r²SCAN gives Cl migration by the interstitial mechanism in cubic BAs [F-43m] (path: the lowest for long-range travel, charge -1) (remark: not checked against measurements) an activation energy for migration under hydrostatic strain, volume change -1.5% of 1.567 eV, an activation energy for migration under hydrostatic strain, volume change +1.5% of 1.597 eV, a migration energy at -2% biaxial strain in the (001) plane for the most favorable orientation of 1.437 eV, a migration energy at +2% biaxial strain in the (001) plane for the most favorable orientation of 1.569 eV, a lowest migration barrier over all orientations with uniaxial stress along [110] giving -1% strain of 1.575 eV and a lowest migration barrier over all orientations with uniaxial stress along [110] giving +1% strain of 1.684 eV.